Computed values

amorphous SiO2 on amorphous InGaZnO4 (model 2), Zn atom (bonded to 3 O at 1.90 to 2.11 Å and 1 N at 1.96 Å; bonded to the added N; 1.3 Å into the amorphous InGaZnO4 from the interface) at an O vacancy with added N (charge +1; 2.2 Å into the amorphous InGaZnO4 from the interface) in a stack; HSE06 ΔSCF (remark: atoms' shifts narrowly missed their lab check; one small model of the interface; includes a wider rearrangement of the stack; atoms move off their sites); defect-induced shift in the Zn 2p binding energy of the same atom 0.15 eV
amorphous In-Ga-Zn oxide (In:Ga:Zn = 3:2:1), Zn atom (neighbours O at 1.93, 1.95, 2.00 and 2.02 Å; nearest metal Ga at 3.14 Å), defect-free, quenched sample 7; LAK ΔSCF on r²SCAN geometries (remark: not checked against measurements; a learned potential made the glass); Zn 2p chemical shift in binding energy, referenced to the average of all Zn sites in the defect-free film 0.31 eV
a-GaZnO (Ga:Zn = 1:2), Zn atom (neighbours O at 1.82, 1.84 and 1.97 Å; nearest metal Zn at 2.75 Å; 2.13 Å from the defect) at an O vacancy (charge +2; the missing O was bonded to 2 Ga and 2 Zn; nearest metals Zn at 2.1 Å, Ga at 2.5 Å, Ga at 2.6 Å, Ga at 2.6 Å and Zn at 2.7 Å); LAK ΔSCF on r²SCAN geometries (remark: not checked against measurements; a learned potential made the glass; without the cell's charged background, about 0.2 eV higher per unit of positive charge); Zn 2p chemical shift in binding energy, referenced to the average of all Zn sites in the defect-free film 0.07 eV
a-InZnO (In:Zn = 1:2), Zn atom (neighbours O at 1.87, 1.90, 2.02 and 2.23 Å; nearest metal Zn at 2.86 Å; 2.55 Å from the defect) at an O vacancy (charge +2; the missing O was bonded to 1 In and 3 Zn; nearest metals Zn at 1.8 Å, In at 2.5 Å, Zn at 2.5 Å, Zn at 2.6 Å and In at 3.3 Å); HSE06 ΔSCF on r²SCAN geometries (remark: not checked against measurements; a learned potential made the glass; includes a lasting rearrangement of the glass; without the cell's charged background, about 0.2 eV higher per unit of positive charge); Zn 2p chemical shift in binding energy, referenced to the average of all Zn sites in the defect-free film 0.36 eV
non-crystalline Al₂O₃ layer over a non-crystalline InGa₃Zn₂O₈ underlayer, Zn atom (bonded to 5 O at 1.99 to 2.19 Å; 1.2 Å from the defect's centre; 0.9 Å into the amorphous InGa3Zn2O8 from the interface) at a Ga vacancy with added H (charge 0; 1.5 Å into the amorphous InGa3Zn2O8 from the interface) in a stack; HSE06 ΔSCF (remark: atoms' shifts narrowly missed their lab check; one small model of the interface; includes a wider rearrangement of the stack; atoms move off their sites); defect-induced shift in the Zn 2p binding energy of the same atom -0.24 eV
amorphous multicomponent oxide with In, Ga and Zn cations in a mole ratio of 2:1:3, Zn atom (neighbours O at 1.91, 1.92 and 2.09 Å; H at 1.67 Å; nearest metal Zn at 2.69 Å; 1.67 Å from the defect) at interstitial H (charge -1; as H on metal; nearest metals Zn at 1.7 Å, Zn at 1.7 Å, Zn at 2.5 Å, Zn at 2.7 Å and In at 3.0 Å); HSE06 ΔSCF on r²SCAN geometries (remark: not checked against measurements; a learned potential made the glass; usually not the lowest form at this charge; includes a lasting rearrangement of the glass; without the cell's charged background, about 0.2 eV higher per unit of positive charge); Zn 2p chemical shift in binding energy, referenced to the average of all Zn sites in the defect-free film 0.21 eV
non-crystalline Al₂O₃ layer over a non-crystalline In₃GaZn₂O₈ underlayer, Zn atom (bonded to 4 O at 1.88 to 2.02 Å; 1.5 Å from the defect's centre; 2.3 Å into the amorphous In3GaZn2O8 from the interface) at an In vacancy with added H (charge -2; 2.3 Å into the amorphous In3GaZn2O8 from the interface) in a stack; r²SCAN ΔSCF on HSE06 geometries (remark: atoms' shifts narrowly missed their lab check; one small model of the interface; includes a wider rearrangement of the stack; atoms move off their sites); defect-induced shift in the Zn 2p binding energy of the same atom -0.59 eV
a-GaZnO (Ga:Zn = 1:5), Zn atom (with a share of the trapped electrons; neighbours O at 1.87 Å; nearest metal Zn at 2.45 Å; 3.75 Å from the defect) at an O vacancy holding one H (charge -1; as H on metal; the missing O was bonded to 2 Ga and 1 Zn; nearest metals Ga at 1.6 Å, Zn at 2.0 Å, Ga at 2.9 Å, Zn at 3.0 Å and Zn at 3.3 Å); r²SCAN ΔSCF (remark: not checked against measurements; a learned potential made the glass; metals trap two of the electrons, and in HSE06 such forms are almost never as stable as charge +1; without the cell's charged background, about 0.2 eV higher per unit of positive charge); Zn 2p chemical shift in binding energy, referenced to the average of all Zn sites in the defect-free film 0.27 eV
amorphous multicomponent oxide with In, Ga and Zn cations in a mole ratio of 1:2:1, Zn atom (neighbours O at 1.95, 1.96, 2.01 and 2.06 Å; nearest metal Zn at 3.00 Å), non-defective cell, melt-quench realization 8; r²SCAN ΔSCF (remark: not checked against measurements; a learned potential made the glass); Zn 2p chemical shift in binding energy, referenced to the average of all Zn sites in the defect-free film 0.19 eV
a-InZnO (In:Zn = 1:5), Zn atom (neighbours O at 1.94, 2.01 and 2.04 Å; H at 1.66 Å; nearest metal Zn at 2.73 Å; 1.66 Å from the defect) at an O vacancy holding two H (charge 0; as two H on metals; the missing O was bonded to 4 Zn; nearest metals Zn at 1.9 Å, Zn at 1.9 Å, Zn at 2.3 Å, Zn at 2.4 Å and Zn at 3.1 Å); r²SCAN ΔSCF (remark: not checked against measurements; a learned potential made the glass); Zn 2p chemical shift in binding energy, referenced to the average of all Zn sites in the defect-free film 0.43 eV
a-InGaZnO₄ (cooling rate 270 K/ps), Zn atom (with a share of the trapped electrons; neighbours O at 1.91, 1.94 and 2.07 Å; nearest metal In at 2.66 Å; 1.99 Å from the defect) at an O vacancy with one H 3.5 Å away (charge -1; as H on metal; the missing O was bonded to 1 In and 3 Zn; the metals nearest to the vacant site are In at 1.6 Å, In at 1.8 Å, Zn at 2.0 Å, Zn at 3.6 Å and In at 3.9 Å); r²SCAN ΔSCF (remark: not checked against measurements; a learned potential made the glass; metals trap two of the electrons, and in HSE06 such forms are almost never as stable as charge +1; includes a lasting rearrangement of the glass; without the cell's charged background, about 0.2 eV higher per unit of positive charge); Zn 2p chemical shift in binding energy, referenced to the average of all Zn sites in the defect-free film 0.54 eV
a-InZnO (In:Zn = 1:1), Zn atom (with a share of the trapped electrons; neighbours O at 1.89, 2.02 and 2.09 Å; nearest metal In at 2.63 Å; 2.06 Å from the defect) at an O vacancy with one H 2.0 Å away (charge -1; as H on metal; the missing O was bonded to 1 In and 3 Zn; the metals nearest to the vacant site are In at 1.6 Å, Zn at 1.9 Å, Zn at 2.1 Å, Zn at 2.6 Å and Zn at 3.3 Å); r²SCAN ΔSCF (remark: not checked against measurements; a learned potential made the glass; it may ionize in a larger cell; metals trap two of the electrons, and in HSE06 such forms are almost never as stable as charge +1; without the cell's charged background, about 0.2 eV higher per unit of positive charge); Zn 2p chemical shift in binding energy, referenced to the average of all Zn sites in the defect-free film -0.30 eV
amorphous multicomponent oxide with In, Ga and Zn cations in a mole ratio of 5:1:6, Zn atom (neighbours O at 1.86, 1.92, 1.98 and 2.29 Å; nearest metal Zn at 2.70 Å; 2.68 Å from the defect) at an O vacancy (charge +2; the missing O was bonded to 1 In and 2 Zn; nearest metals In at 2.2 Å, Zn at 2.7 Å, Zn at 2.8 Å, Zn at 2.8 Å and Zn at 3.0 Å); LAK ΔSCF on r²SCAN geometries (remark: not checked against measurements; a learned potential made the glass; includes a lasting rearrangement of the glass; without the cell's charged background, about 0.2 eV higher per unit of positive charge); Zn 2p chemical shift in binding energy, referenced to the average of all Zn sites in the defect-free film 0.47 eV
sphalerite (zinc monosulfide), silver dopant on a zinc site adjacent to a sulfur monovacancy, charge +1, atom: Zn with 3 S at 2.24 to 2.26 Å, 2.9 Å from the defect; PBEsol ΔSCF on r²SCAN geometries (remark: such values missed their lab check, which had only other elements); ΔBE(Zn 2p) vs. defect-free bulk 1.00 eV
amorphous In-Zn oxide (In:Zn = 1:3), Zn atom (neighbours O at 1.99, 2.03, 2.03 and 2.06 Å; nearest metal Zn at 2.78 Å; 2.34 Å from the defect) at interstitial H (charge +1; as a hydroxyl; nearest metals Zn at 2.3 Å, Zn at 2.4 Å, Zn at 2.5 Å, Zn at 2.8 Å and In at 3.3 Å); r²SCAN ΔSCF (remark: not checked against measurements; a learned potential made the glass; includes a lasting rearrangement of the glass; without the cell's charged background, about 0.2 eV higher per unit of positive charge); Zn 2p chemical shift in binding energy, referenced to the average of all Zn sites in the defect-free film 0.29 eV